r2SCAN0 gives TaK3Te4 [#217] a calculated smallest direct gap of 2.787 eV. LAK gives ordered Ta0.5Nb0.5W [#225] a volume of 17.5 Å³ per atom. DFT (r2SCAN) gives ordered In0.25Ga0.75P0.75Sb0.25 [#160] a lattice constant a of 4.026 Å, a lattice constant c of 40.28 Å, a density of 4.745 g/cm³ and a mean distance to the nearest neighbour of 2.439 Å. DFT (r2SCAN) predicts that InTi2HfB [#123] has a formation energy of -0.46 eV per atom. rVV10 gives MoTaS3Te [#156] ((0001) biaxial strain, ε = -1%) (remark: doubtful: two programs disagree under rVV10) a density of states within about 0.2 eV of the Fermi level of 0.597 states/eV per atom. WC gives full-Heusler Pd2MgSb a formation energy of -0.61 eV per atom. HSEsol predicts that Co2IrNb [#123] ((110) biaxial strain, ε = +0.8%) (remark: without LO-TO splitting) has a highest zone-center phonon frequency of 265 cm⁻¹. DFT (PBEsol) gives ordered Sn0.25Si0.25Ge0.5 [#6] a calculated band gap of 0.00 eV. As measured, SrAl2O4 (P21) has a formation enthalpy of -2338.9 kJ/mol, or -3.463 eV/atom (298 K). MACE-MPA-0 (machine-learned potential) predicts that strontium aluminate [#5] has a formation energy of -3.20 eV per atom. rVV10 gives ScRh3 [Pm-3m] (on the lattice of TaRh3) a lowest optical phonon at the zone centre (negative if imaginary) of 157.1 cm⁻¹. DD-r2SCANH predicts that CaRb2ClI3 [#71] has a calculated band gap of 6.47 eV. SevenNet-0 (machine-learned potential) gives PbMoF6 [R-3] a shear modulus (Hill average) of 8.43 GPa, a Young's modulus (Hill average) of 18.88 GPa, an elastic constant C11 of 17.18 GPa, an elastic constant C12 of -3.97 GPa, an elastic constant C13 of 9.65 GPa and an elastic constant C33 of 29.37 GPa. DFT (r2SCAN) gives HfRu2Ga [P4/mmm] a resistivity at 300 K of 11.3 μΩ cm. DFT (r2SCAN) gives Cu3ZnMg2 [#166] a volume of 14.4 Å³ per atom. DFT (r2SCAN) predicts that BAl3Sb4 [#160] (external pressure of 1 GPa) has a lowest optical phonon at the zone centre (negative if imaginary) of 43.31 cm⁻¹. DFT (r2SCAN) predicts that Ti3NbC2 [R-3m] has a density of states within about 0.4 eV of the Fermi level of 0.670 states/eV per atom.